Fe1 Hf2 Se2 Ti1 Zr3 in Cm, No. 8 | r²SCAN | mean Hf–neighbor distance (2 nearest neighbors) 2.628 Å | mean Ti–neighbor distance (2 nearest neighbors) 2.806 Å